First-principles data

| Crystal | Symmetry | Case | Theory | Theoretical energy band gap [eV] |
|---|---|---|---|---|
| Ca3CuIn3Si2 | No. 189 | - | r²SCAN | 0.00 |
| Cd2HgTe3 | No. 31 | (100) facet, 4.6 Å film | HISS | 2.69 |